Relaxed structures from a DFT study of a neutral Se atom on As's site in clean GaAs(111)B-2×2

They can include metastable forms and reference structures, such as a clean host or a free molecule. Learned potentials proposed many of the starting structures, and made any amorphous part.

A slab (As71Ga60H18Se, net moment 1 μB), relaxed in r2SCAN+rVV10 with the first 45 atoms held:
150
Lattice="13.834 0 0 6.917 11.9806 0 0 0 32.5" pbc="T T F"
H 12.394 0.087 6
H 0.795 1.204 6
H 7.562 2.704 6
H 5.477 4.08 6
H 7.712 5.197 6
H 14.479 6.697 6
H 12.394 8.073 6
H 14.628 9.191 6
H 7.562 10.691 6
As 0 0 6.51
As 6.917 3.994 6.51
As 13.834 7.987 6.51
H 6.917 0 7.4
H 3.458 1.997 7.4
H 10.375 1.997 7.4
H 13.834 3.994 7.4
H 3.459 5.99 7.4
H 10.376 5.99 7.4
H 6.917 7.987 7.4
H 10.376 9.984 7.4
H 17.293 9.984 7.4
Ga 0 0 8.97
Ga 6.917 0 8.97
Ga 3.458 1.997 8.97
Ga 10.375 1.997 8.97
Ga 6.917 3.994 8.97
Ga 13.834 3.994 8.97
Ga 3.459 5.99 8.97
Ga 10.376 5.99 8.97
Ga 6.917 7.987 8.97
Ga 13.834 7.987 8.97
Ga 10.376 9.984 8.97
Ga 17.293 9.984 8.97
As 2.306 0 9.785
As 9.223 0 9.785
As 5.764 1.997 9.785
As 12.681 1.997 9.785
As 2.306 3.994 9.785
As 9.223 3.994 9.785
As 5.764 5.99 9.785
As 12.681 5.99 9.785
As 9.223 7.987 9.785
As 16.14 7.987 9.785
As 5.764 9.984 9.785
As 12.681 9.984 9.785
Ga 2.281 0.001 12.241
Ga 9.213 0 12.205
Ga 5.782 2.013 12.229
Ga 12.699 1.983 12.231
Ga 9.198 3.993 12.242
Ga 16.134 3.994 12.205
Ga 5.783 5.975 12.23
Ga 12.697 6.005 12.229
Ga 9.214 7.985 12.204
Ga 16.114 7.988 12.241
Ga 5.78 10.002 12.23
Ga 12.697 9.967 12.231
As 4.616 0.001 13.012
As 11.518 0.004 13.016
As 4.607 3.994 13.016
As 11.532 3.994 13.017
As 4.616 7.987 13.01
As 11.519 7.984 13.017
As 8.073 1.987 13.069
As 14.992 2.008 13.069
As 8.074 5.998 13.071
As 14.989 5.981 13.064
As 8.073 9.974 13.062
As 14.988 9.993 13.069
Ga 11.524 0.009 15.44
Ga 4.619 3.995 15.44
Ga 11.525 7.982 15.44
Ga 4.622 0.003 15.477
Ga 8.065 1.991 15.517
Ga 14.988 2.007 15.518
Ga 11.537 3.995 15.483
Ga 8.068 5.995 15.521
Ga 14.98 5.984 15.511
Ga 4.623 7.986 15.473
Ga 8.066 9.975 15.508
Ga 14.978 9.989 15.518
As 13.811 -0.001 16.276
As 3.48 2.016 16.283
As 10.386 1.99 16.291
As 6.899 3.992 16.304
As 3.472 5.974 16.27
As 10.39 6.001 16.294
As 13.805 7.983 16.293
As 10.392 9.969 16.27
As 17.309 9.999 16.267
As 6.91 0 16.361
As 13.83 3.996 16.361
As 6.913 7.986 16.356
Ga 3.5 2.048 18.727
Ga 10.395 1.971 18.737
Ga 6.873 3.996 18.748
Ga 3.488 5.945 18.709
Ga 10.399 6.027 18.741
Ga 13.768 7.981 18.734
Ga 10.409 9.941 18.708
Ga 17.328 10.023 18.704
Ga 20.699 11.973 18.71
Ga 6.91 0 18.831
Ga 13.834 3.997 18.831
Ga 6.917 7.983 18.825
As 2.311 0.004 19.31
As 16.136 7.985 19.31
As 9.219 4.001 19.41
As 12.681 1.979 19.616
As 2.321 3.997 19.636
As 5.751 5.982 19.634
As 9.238 7.995 19.623
As 12.672 9.974 19.647
As 19.594 9.991 19.634
As 16.157 11.973 19.606
As 5.769 2.007 19.667
As 12.67 5.992 19.667
Ga 2.305 0.012 21.675
Ga 16.132 7.996 21.675
Ga 9.174 4.079 21.809
Ga 12.596 1.829 22.082
Ga 2.498 4 22.123
Ga 5.677 5.852 22.119
Ga 9.387 7.992 22.112
Ga 12.58 9.821 22.131
Ga 19.508 10.141 22.116
Ga 16.329 11.971 22.076
Ga 5.666 2.154 22.16
Ga 12.594 6.154 22.16
As 1.195 1.932 22.677
As 8.13 2.046 22.693
As 11.456 3.966 22.697
As 8.058 6.013 22.749
As 15.037 6.073 22.695
As 18.346 7.997 22.679
As 15.024 9.916 22.677
As 8.113 10.075 22.675
As 11.432 11.979 22.699
As 11.526 0.003 23.268
As 4.614 4.013 23.299
As 11.507 7.992 23.3
As 3.717 0.003 25.012
As 1.569 1.251 24.996
As 15.431 6.765 25.009
As 17.577 8.013 24.998
As 15.424 9.249 24.996
As 8.48 10.748 24.995
As 8.76 2.316 25.057
As 10.91 3.548 25.059
Se 8.826 4.693 25.411

A slab (As71Ga60H18Se, net moment 1 μB), relaxed in r2SCAN+rVV10 with the first 45 atoms held:
150
Lattice="13.834 0 0 6.917 11.9806 0 0 0 32.5" pbc="T T F"
H 12.394 0.087 6
H 0.795 1.204 6
H 7.562 2.704 6
H 5.477 4.08 6
H 7.712 5.197 6
H 14.479 6.697 6
H 12.394 8.073 6
H 14.628 9.191 6
H 7.562 10.691 6
As 0 0 6.51
As 6.917 3.994 6.51
As 13.834 7.987 6.51
H 6.917 0 7.4
H 3.458 1.997 7.4
H 10.375 1.997 7.4
H 13.834 3.994 7.4
H 3.459 5.99 7.4
H 10.376 5.99 7.4
H 6.917 7.987 7.4
H 10.376 9.984 7.4
H 17.293 9.984 7.4
Ga 0 0 8.97
Ga 6.917 0 8.97
Ga 3.458 1.997 8.97
Ga 10.375 1.997 8.97
Ga 6.917 3.994 8.97
Ga 13.834 3.994 8.97
Ga 3.459 5.99 8.97
Ga 10.376 5.99 8.97
Ga 6.917 7.987 8.97
Ga 13.834 7.987 8.97
Ga 10.376 9.984 8.97
Ga 17.293 9.984 8.97
As 2.306 0 9.785
As 9.223 0 9.785
As 5.764 1.997 9.785
As 12.681 1.997 9.785
As 2.306 3.994 9.785
As 9.223 3.994 9.785
As 5.764 5.99 9.785
As 12.681 5.99 9.785
As 9.223 7.987 9.785
As 16.14 7.987 9.785
As 5.764 9.984 9.785
As 12.681 9.984 9.785
Ga 2.282 0.002 12.24
Ga 9.213 0 12.205
Ga 5.783 2.013 12.229
Ga 12.7 1.983 12.231
Ga 9.199 3.992 12.242
Ga 16.135 3.995 12.205
Ga 5.784 5.975 12.23
Ga 12.697 6.005 12.229
Ga 9.214 7.985 12.204
Ga 16.113 7.988 12.24
Ga 5.778 10.005 12.231
Ga 12.696 9.967 12.231
As 4.616 0.002 13.012
As 11.517 0.006 13.02
As 4.608 3.994 13.019
As 11.533 3.993 13.017
As 4.614 7.987 13.007
As 11.518 7.983 13.019
As 1.159 2.009 13.068
As 8.073 1.986 13.069
As 8.075 5.997 13.069
As 14.988 5.981 13.064
As 8.073 9.975 13.059
As 14.987 9.992 13.068
Ga 11.521 0.014 15.445
Ga 4.621 3.994 15.442
Ga 11.525 7.98 15.442
Ga 4.622 0.003 15.476
Ga 8.066 1.989 15.517
Ga 14.989 2.009 15.517
Ga 11.539 3.993 15.483
Ga 8.07 5.991 15.519
Ga 14.98 5.984 15.51
Ga 4.619 7.987 15.468
Ga 8.067 9.978 15.503
Ga 14.976 9.988 15.517
As 13.811 0.001 16.274
As 3.481 2.016 16.286
As 10.383 1.995 16.303
As 6.902 3.989 16.305
As 3.472 5.974 16.268
As 10.391 5.997 16.296
As 6.912 7.987 16.34
As 13.804 7.982 16.295
As 10.392 9.97 16.268
As 17.306 10 16.264
As 6.909 0 16.362
As 13.831 3.996 16.362
Ga 3.502 2.048 18.73
Ga 6.877 3.985 18.749
Ga 3.478 5.945 18.706
Ga 10.407 6.018 18.742
Ga 13.767 7.979 18.737
Ga 10.413 9.949 18.706
Ga 17.324 10.026 18.7
Ga 20.697 11.979 18.707
Ga 10.391 1.979 18.752
Ga 13.834 3.994 18.832
Ga 6.912 7.991 18.802
Ga 13.829 11.979 18.832
As 2.309 0.005 19.311
As 16.135 7.988 19.311
As 9.214 4.011 19.449
As 12.68 1.981 19.621
As 2.322 3.996 19.64
As 5.754 5.984 19.602
As 9.235 7.994 19.59
As 19.594 9.992 19.619
As 16.156 11.974 19.609
As 5.771 2.003 19.673
As 12.674 5.988 19.674
As 12.673 9.972 19.65
Ga 2.306 0.008 21.677
Ga 16.135 7.992 21.677
Ga 9.2 4.035 21.853
Ga 9.403 0.008 22.08
Ga 12.585 1.845 22.089
Ga 2.507 4 22.129
Ga 5.669 5.857 22.059
Ga 9.387 8.003 22.051
Ga 12.575 9.814 22.136
Ga 19.5 10.155 22.095
Ga 5.679 2.148 22.169
Ga 12.593 6.14 22.17
As 1.196 1.929 22.683
As 15.04 6.071 22.7
As 18.362 8 22.667
As 15.026 9.913 22.682
As 8.102 10.063 22.663
As 11.432 11.976 22.703
As 8.122 2.042 22.758
As 11.463 3.973 22.763
Se 8.064 6.004 22.832
As 11.525 0.002 23.264
As 4.644 4.031 23.289
As 11.477 7.977 23.288
As 1.563 1.228 25
As 15.449 6.76 25.013
As 17.598 8.002 24.992
As 15.448 9.245 25
As 8.48 10.724 24.989
As 10.63 11.965 25.015
As 8.815 2.22 25.131
As 10.956 3.461 25.135
As 8.874 4.583 25.622

A slab (As71Ga60H18Se), relaxed in r2SCAN+rVV10 with the first 45 atoms held:
150
Lattice="13.834 0 0 6.917 11.9806 0 0 0 32.5" pbc="T T F"
H 12.394 0.087 6
H 0.795 1.204 6
H 7.562 2.704 6
H 5.477 4.08 6
H 7.712 5.197 6
H 14.479 6.697 6
H 12.394 8.073 6
H 14.628 9.191 6
H 7.562 10.691 6
As 0 0 6.51
As 6.917 3.994 6.51
As 13.834 7.987 6.51
H 6.917 0 7.4
H 3.458 1.997 7.4
H 10.375 1.997 7.4
H 13.834 3.994 7.4
H 3.459 5.99 7.4
H 10.376 5.99 7.4
H 6.917 7.987 7.4
H 10.376 9.984 7.4
H 17.293 9.984 7.4
Ga 0 0 8.97
Ga 6.917 0 8.97
Ga 3.458 1.997 8.97
Ga 10.375 1.997 8.97
Ga 6.917 3.994 8.97
Ga 13.834 3.994 8.97
Ga 3.459 5.99 8.97
Ga 10.376 5.99 8.97
Ga 6.917 7.987 8.97
Ga 13.834 7.987 8.97
Ga 10.376 9.984 8.97
Ga 17.293 9.984 8.97
As 2.306 0 9.785
As 9.223 0 9.785
As 5.764 1.997 9.785
As 12.681 1.997 9.785
As 2.306 3.994 9.785
As 9.223 3.994 9.785
As 5.764 5.99 9.785
As 12.681 5.99 9.785
As 9.223 7.987 9.785
As 16.14 7.987 9.785
As 5.764 9.984 9.785
As 12.681 9.984 9.785
Ga 2.28 0.001 12.242
Ga 9.215 0 12.205
Ga 5.779 2.013 12.23
Ga 12.695 1.982 12.23
Ga 9.197 3.995 12.242
Ga 16.131 3.995 12.205
Ga 5.78 5.976 12.23
Ga 12.695 6.007 12.23
Ga 9.215 7.989 12.205
Ga 16.114 7.988 12.242
Ga 5.779 10.002 12.23
Ga 12.697 9.968 12.23
As 4.615 0 13.014
As 11.519 0.001 13.022
As 4.602 3.995 13.018
As 11.531 3.994 13.015
As 4.615 7.989 13.014
As 11.519 7.988 13.022
As 8.071 1.987 13.067
As 14.987 2.008 13.067
As 8.071 6.002 13.068
As 14.986 5.981 13.067
As 8.071 9.975 13.069
As 14.988 9.994 13.069
Ga 11.526 0.002 15.446
Ga 4.609 3.995 15.441
Ga 11.526 7.988 15.446
Ga 8.067 1.989 15.515
Ga 14.976 2.006 15.515
Ga 11.532 3.996 15.48
Ga 8.066 6.003 15.515
Ga 14.977 5.986 15.514
Ga 4.619 7.994 15.478
Ga 8.066 9.981 15.516
Ga 14.982 9.992 15.517
Ga 11.536 11.978 15.478
As 13.809 0.002 16.298
As 3.469 2.01 16.275
As 10.388 1.985 16.289
As 6.895 3.996 16.286
As 3.47 5.981 16.275
As 10.388 6.006 16.289
As 13.809 7.989 16.299
As 10.388 9.971 16.288
As 17.305 10 16.289
As 6.91 0.001 16.365
As 13.823 3.996 16.365
As 6.91 7.992 16.365
Ga 13.773 0.006 18.74
Ga 3.473 2.03 18.714
Ga 10.4 1.957 18.733
Ga 6.878 3.999 18.723
Ga 3.473 5.967 18.714
Ga 10.4 6.041 18.734
Ga 13.773 7.992 18.74
Ga 10.401 9.943 18.732
Ga 17.318 10.035 18.733
Ga 13.809 3.998 18.833
Ga 6.919 8.006 18.833
Ga 13.836 11.97 18.833
As 2.298 0 19.362
As 9.224 3.999 19.367
As 16.132 7.997 19.361
As 5.753 2.012 19.616
As 2.314 3.999 19.607
As 5.752 5.984 19.618
As 9.233 0.006 19.654
As 12.668 1.989 19.664
As 12.669 6.007 19.663
As 9.234 7.992 19.654
As 12.668 9.977 19.664
As 19.586 10.001 19.662
Ga 2.299 0 21.733
Ga 9.22 3.996 21.739
Ga 16.133 7.991 21.732
Ga 12.575 1.857 22.149
Ga 5.74 2.039 22.078
Ga 2.336 3.999 22.071
Ga 5.743 5.963 22.079
Ga 12.572 6.146 22.148
Ga 9.392 8.004 22.142
Ga 12.599 9.828 22.148
Ga 19.514 10.155 22.147
Ga 16.309 11.975 22.141
As 15.028 9.911 22.746
As 1.187 1.915 22.756
As 8.119 2.076 22.768
As 11.435 4 22.758
As 8.121 5.919 22.762
As 15.018 6.081 22.762
As 18.347 8.004 22.758
As 8.108 10.065 22.754
As 11.43 11.977 22.759
Se 4.602 4.001 23.072
As 11.518 0.008 23.311
As 11.518 7.995 23.311
As 3.734 0.018 25.106
As 1.594 1.254 25.107
As 8.494 2.77 25.121
As 10.631 4.003 25.105
As 8.495 5.237 25.118
As 15.426 6.755 25.108
As 17.567 7.989 25.104
As 15.429 9.223 25.092
As 8.511 10.767 25.098

A slab (As71Ga60H18Se), relaxed in r2SCAN+rVV10 with the first 45 atoms held:
150
Lattice="13.834 0 0 6.917 11.9806 0 0 0 32.5" pbc="T T F"
H 12.394 0.087 6
H 0.795 1.204 6
H 7.562 2.704 6
H 5.477 4.08 6
H 7.712 5.197 6
H 14.479 6.697 6
H 12.394 8.073 6
H 14.628 9.191 6
H 7.562 10.691 6
As 0 0 6.51
As 6.917 3.994 6.51
As 13.834 7.987 6.51
H 6.917 0 7.4
H 3.458 1.997 7.4
H 10.375 1.997 7.4
H 13.834 3.994 7.4
H 3.459 5.99 7.4
H 10.376 5.99 7.4
H 6.917 7.987 7.4
H 10.376 9.984 7.4
H 17.293 9.984 7.4
Ga 0 0 8.97
Ga 6.917 0 8.97
Ga 3.458 1.997 8.97
Ga 10.375 1.997 8.97
Ga 6.917 3.994 8.97
Ga 13.834 3.994 8.97
Ga 3.459 5.99 8.97
Ga 10.376 5.99 8.97
Ga 6.917 7.987 8.97
Ga 13.834 7.987 8.97
Ga 10.376 9.984 8.97
Ga 17.293 9.984 8.97
As 2.306 0 9.785
As 9.223 0 9.785
As 5.764 1.997 9.785
As 12.681 1.997 9.785
As 2.306 3.994 9.785
As 9.223 3.994 9.785
As 5.764 5.99 9.785
As 12.681 5.99 9.785
As 9.223 7.987 9.785
As 16.14 7.987 9.785
As 5.764 9.984 9.785
As 12.681 9.984 9.785
Ga 2.28 0.001 12.241
Ga 9.213 0 12.205
Ga 5.777 2.012 12.229
Ga 12.697 1.982 12.229
Ga 9.197 3.995 12.243
Ga 16.133 3.995 12.206
Ga 5.777 5.977 12.229
Ga 12.697 6.007 12.229
Ga 9.213 7.99 12.205
Ga 16.114 7.988 12.242
Ga 5.777 10.002 12.23
Ga 12.694 9.968 12.23
As 4.614 0 13.014
As 11.517 0.004 13.021
As 4.605 3.995 13.021
As 11.532 3.994 13.015
As 4.614 7.989 13.014
As 11.517 7.985 13.021
As 8.07 1.988 13.069
As 14.988 2.008 13.067
As 8.07 6.002 13.068
As 14.988 5.981 13.068
As 8.069 9.975 13.068
As 14.986 9.994 13.068
Ga 4.603 3.995 15.445
Ga 11.527 7.993 15.445
Ga 18.443 11.979 15.445
Ga 4.614 0.001 15.479
Ga 8.056 1.978 15.516
Ga 14.982 2.005 15.515
Ga 11.549 3.996 15.479
Ga 8.055 6.014 15.515
Ga 14.983 5.987 15.515
Ga 4.614 7.991 15.478
Ga 8.063 9.982 15.515
Ga 14.98 9.991 15.515
As 13.808 0.003 16.295
As 3.47 2.012 16.286
As 10.382 1.994 16.281
As 6.902 3.996 16.291
As 3.471 5.979 16.286
As 10.381 5.997 16.28
As 13.808 7.988 16.295
As 10.386 9.972 16.286
As 17.303 10 16.285
As 13.832 3.996 16.369
As 6.904 7.996 16.369
As 13.821 11.977 16.369
Ga 13.776 0 18.736
Ga 10.448 1.871 18.713
Ga 3.473 2.047 18.73
Ga 6.755 4 18.719
Ga 3.475 5.95 18.73
Ga 10.447 6.128 18.711
Ga 13.777 7.999 18.736
Ga 10.402 9.95 18.73
Ga 17.318 10.029 18.728
Ga 13.835 3.998 18.839
Ga 6.904 8.001 18.838
Ga 13.822 11.977 18.839
As 2.298 0.005 19.353
Se 9.216 3.999 19.37
As 16.135 7.993 19.352
As 5.746 1.999 19.671
As 12.681 1.995 19.674
As 2.314 3.999 19.659
As 5.746 6 19.674
As 12.682 6.003 19.671
As 9.22 8.004 19.665
As 12.667 9.977 19.668
As 19.583 10.002 19.665
As 16.138 11.976 19.665
Ga 2.298 0.003 21.724
Ga 16.133 7.99 21.723
Ga 9.214 3.997 21.808
Ga 9.396 0 22.158
Ga 12.589 1.841 22.165
Ga 5.661 2.159 22.162
Ga 2.472 3.999 22.152
Ga 5.662 5.841 22.165
Ga 12.588 6.159 22.162
Ga 9.396 7.999 22.158
Ga 12.587 9.837 22.158
Ga 19.503 10.144 22.156
As 4.519 0.005 22.729
As 1.19 1.928 22.726
As 8.093 2.052 22.737
As 11.461 3.999 22.732
As 8.094 5.944 22.731
As 15.023 6.068 22.73
As 18.354 7.994 22.729
As 15.023 9.914 22.725
As 8.104 10.062 22.732
As 11.52 0.003 23.32
As 4.597 3.999 23.32
As 11.52 7.997 23.319
As 3.728 0.009 25.06
As 1.585 1.247 25.061
As 8.505 2.773 25.091
As 10.641 4.003 25.086
As 8.506 5.236 25.087
As 15.418 6.76 25.062
As 17.563 7.995 25.059
As 15.421 9.233 25.059
As 8.501 10.754 25.063

A slab (As71Ga60H18Se, net moment 1 μB), relaxed in r2SCAN+rVV10 with the first 45 atoms held:
150
Lattice="13.834 0 0 6.917 11.9806 0 0 0 32.5" pbc="T T F"
H 12.394 0.087 6
H 0.795 1.204 6
H 7.562 2.704 6
H 5.477 4.08 6
H 7.712 5.197 6
H 14.479 6.697 6
H 12.394 8.073 6
H 14.628 9.191 6
H 7.562 10.691 6
As 0 0 6.51
As 6.917 3.994 6.51
As 13.834 7.987 6.51
H 6.917 0 7.4
H 3.458 1.997 7.4
H 10.375 1.997 7.4
H 13.834 3.994 7.4
H 3.459 5.99 7.4
H 10.376 5.99 7.4
H 6.917 7.987 7.4
H 10.376 9.984 7.4
H 17.293 9.984 7.4
Ga 0 0 8.97
Ga 6.917 0 8.97
Ga 3.458 1.997 8.97
Ga 10.375 1.997 8.97
Ga 6.917 3.994 8.97
Ga 13.834 3.994 8.97
Ga 3.459 5.99 8.97
Ga 10.376 5.99 8.97
Ga 6.917 7.987 8.97
Ga 13.834 7.987 8.97
Ga 10.376 9.984 8.97
Ga 17.293 9.984 8.97
As 2.306 0 9.785
As 9.223 0 9.785
As 5.764 1.997 9.785
As 12.681 1.997 9.785
As 2.306 3.994 9.785
As 9.223 3.994 9.785
As 5.764 5.99 9.785
As 12.681 5.99 9.785
As 9.223 7.987 9.785
As 16.14 7.987 9.785
As 5.764 9.984 9.785
As 12.681 9.984 9.785
Ga 2.281 0 12.241
Ga 9.214 0 12.204
Ga 5.781 2.011 12.23
Ga 12.699 1.983 12.23
Ga 9.198 3.994 12.243
Ga 16.136 3.994 12.206
Ga 5.781 5.977 12.23
Ga 12.699 6.006 12.23
Ga 9.213 7.988 12.204
Ga 16.115 7.987 12.241
Ga 5.779 10.003 12.232
Ga 12.696 9.966 12.232
As 4.615 -0.001 13.013
As 11.517 0.006 13.019
As 4.609 3.994 13.019
As 11.532 3.994 13.017
As 4.615 7.988 13.013
As 11.517 7.982 13.019
As 8.073 1.987 13.069
As 14.99 2.007 13.065
As 8.073 6 13.069
As 14.99 5.98 13.065
As 8.071 9.974 13.065
As 14.989 9.994 13.065
Ga 11.528 0.002 15.443
Ga 4.612 3.994 15.444
Ga 11.528 7.987 15.443
Ga 4.618 -0.001 15.477
Ga 8.059 1.979 15.517
Ga 14.985 2.004 15.512
Ga 11.55 3.994 15.482
Ga 8.059 6.009 15.517
Ga 14.985 5.984 15.512
Ga 4.618 7.989 15.477
Ga 8.065 9.979 15.513
Ga 14.982 9.989 15.512
As 13.81 0.001 16.287
As 3.474 2.013 16.278
As 10.383 1.994 16.288
As 6.908 3.994 16.297
As 3.475 5.975 16.278
As 10.383 5.993 16.287
As 13.81 7.986 16.287
As 10.39 9.967 16.278
As 17.307 10.001 16.278
As 13.836 3.994 16.363
As 6.908 7.993 16.362
As 13.825 11.975 16.363
Ga 10.448 1.879 18.722
Ga 3.488 2.046 18.72
Ga 6.775 3.994 18.728
Ga 3.488 5.943 18.721
Ga 10.448 6.109 18.721
Ga 13.776 7.99 18.727
Ga 10.408 9.939 18.72
Ga 17.325 10.031 18.719
Ga 20.692 11.979 18.727
Ga 13.835 3.994 18.832
Ga 6.912 7.991 18.832
Ga 13.829 11.978 18.832
As 2.305 0.001 19.321
As 16.14 7.988 19.321
Se 9.222 3.994 19.408
As 2.319 3.994 19.643
As 5.754 1.994 19.668
As 12.687 1.991 19.668
As 5.755 5.993 19.669
As 12.688 5.997 19.667
As 9.226 7.996 19.657
As 12.675 9.974 19.653
As 19.592 9.994 19.652
As 16.144 11.972 19.657
Ga 2.306 0.001 21.69
Ga 16.139 7.989 21.69
Ga 9.219 3.995 21.891
Ga 2.494 3.994 22.138
Ga 12.585 9.821 22.145
Ga 19.503 10.148 22.144
Ga 9.39 0.029 22.157
Ga 12.572 1.864 22.165
Ga 5.704 2.157 22.165
Ga 5.703 5.832 22.166
Ga 12.573 6.124 22.164
Ga 9.39 7.96 22.157
As 4.525 0.003 22.692
As 1.193 1.923 22.689
As 15.028 6.066 22.688
As 18.359 7.985 22.691
As 15.031 9.912 22.689
As 8.115 10.057 22.688
As 8.1 2.047 22.796
As 11.468 3.994 22.793
As 8.099 5.942 22.797
As 11.524 0.001 23.305
As 4.611 3.993 23.305
As 11.524 7.985 23.305
As 3.738 0 25.007
As 1.588 1.244 25.006
As 15.422 6.744 25.005
As 17.572 7.989 25.007
As 15.42 9.229 25.005
As 8.503 10.74 25.004
As 10.634 3.993 25.244
As 8.529 2.781 25.252
As 8.531 5.208 25.253

A slab (As71Ga60H18Se), relaxed in r2SCAN+rVV10 with the first 45 atoms held:
150
Lattice="13.834 0 0 6.917 11.9806 0 0 0 32.5" pbc="T T F"
H 12.394 0.087 6
H 0.795 1.204 6
H 7.562 2.704 6
H 5.477 4.08 6
H 7.712 5.197 6
H 14.479 6.697 6
H 12.394 8.073 6
H 14.628 9.191 6
H 7.562 10.691 6
As 0 0 6.51
As 6.917 3.994 6.51
As 13.834 7.987 6.51
H 6.917 0 7.4
H 3.458 1.997 7.4
H 10.375 1.997 7.4
H 13.834 3.994 7.4
H 3.459 5.99 7.4
H 10.376 5.99 7.4
H 6.917 7.987 7.4
H 10.376 9.984 7.4
H 17.293 9.984 7.4
Ga 0 0 8.97
Ga 6.917 0 8.97
Ga 3.458 1.997 8.97
Ga 10.375 1.997 8.97
Ga 6.917 3.994 8.97
Ga 13.834 3.994 8.97
Ga 3.459 5.99 8.97
Ga 10.376 5.99 8.97
Ga 6.917 7.987 8.97
Ga 13.834 7.987 8.97
Ga 10.376 9.984 8.97
Ga 17.293 9.984 8.97
As 2.306 0 9.785
As 9.223 0 9.785
As 5.764 1.997 9.785
As 12.681 1.997 9.785
As 2.306 3.994 9.785
As 9.223 3.994 9.785
As 5.764 5.99 9.785
As 12.681 5.99 9.785
As 9.223 7.987 9.785
As 16.14 7.987 9.785
As 5.764 9.984 9.785
As 12.681 9.984 9.785
Ga 2.281 0.001 12.243
Ga 9.215 0.001 12.204
Ga 5.779 2.011 12.229
Ga 12.696 1.983 12.23
Ga 9.2 3.993 12.243
Ga 16.129 3.993 12.204
Ga 5.779 5.976 12.229
Ga 12.696 6.007 12.23
Ga 9.217 7.989 12.205
Ga 16.112 7.989 12.243
Ga 5.779 10.004 12.23
Ga 12.697 9.969 12.23
As 4.615 0 13.017
As 11.518 0.003 13.02
As 4.602 3.994 13.014
As 11.533 3.994 13.018
As 4.615 7.989 13.013
As 11.521 7.988 13.021
As 8.071 1.987 13.067
As 14.988 2.007 13.07
As 8.072 6.002 13.066
As 14.987 5.981 13.067
As 8.07 9.973 13.068
As 14.988 9.996 13.071
Ga 11.526 0.007 15.444
Ga 4.603 3.985 15.434
Ga 11.531 7.99 15.444
Ga 4.62 0 15.483
Ga 8.07 1.983 15.515
Ga 14.978 2.007 15.519
Ga 11.538 3.994 15.484
Ga 8.078 6.001 15.513
Ga 14.972 5.985 15.515
Ga 18.445 8.002 15.476
Ga 8.069 9.986 15.516
Ga 14.978 9.996 15.52
As 13.807 0.001 16.296
As 3.469 2.01 16.286
As 10.388 1.988 16.293
As 6.892 3.999 16.275
As 3.476 5.979 16.265
As 10.394 6.007 16.288
As 13.813 7.99 16.302
As 10.39 9.97 16.287
As 17.303 10.006 16.287
As 6.909 0.004 16.375
As 13.828 3.996 16.375
As 6.906 7.985 16.355
Ga 13.774 0.007 18.738
Ga 3.481 2.042 18.727
Ga 10.4 1.96 18.74
Ga 6.899 3.926 18.702
Ga 17.237 5.95 18.696
Ga 10.409 6.041 18.731
Ga 13.777 7.993 18.745
Ga 10.405 9.945 18.732
Ga 17.314 10.045 18.729
Ga 6.916 0.004 18.85
Ga 13.824 4 18.85
Ga 6.954 8.068 18.812
As 2.3 0.003 19.345
As 9.225 4.011 19.381
As 16.143 8.007 19.375
As 9.235 0.01 19.662
As 5.744 2.013 19.674
As 12.67 1.991 19.668
As 2.32 3.991 19.667
Se 5.752 5.981 19.654
As 12.672 6.009 19.667
As 9.241 7.985 19.668
As 12.671 9.98 19.667
As 19.575 10.003 19.677
Ga 2.307 0.011 21.715
Ga 16.138 7.984 21.75
Ga 9.213 3.993 21.758
Ga 9.395 0.003 22.156
Ga 12.583 1.855 22.156
Ga 5.687 2.154 22.168
Ga 2.467 4.009 22.161
Ga 12.581 6.149 22.159
Ga 9.394 8 22.167
Ga 12.595 9.834 22.155
Ga 19.513 10.151 22.173
Ga 5.69 5.868 22.312
As 4.527 0.007 22.72
As 1.191 1.931 22.715
As 11.442 3.998 22.744
As 15.017 6.067 22.744
As 15.026 9.916 22.734
As 8.115 10.072 22.73
As 8.11 2.065 22.755
As 8.124 5.93 22.768
As 18.359 8.009 22.767
As 11.523 0.012 23.319
As 4.593 3.98 23.326
As 11.525 7.997 23.316
As 3.741 0.024 25.048
As 1.596 1.263 25.046
As 8.516 2.752 25.104
As 10.667 3.963 25.098
As 8.546 5.215 25.124
As 15.401 6.757 25.088
As 17.527 8.011 25.11
As 15.38 9.227 25.083
As 8.512 10.767 25.056
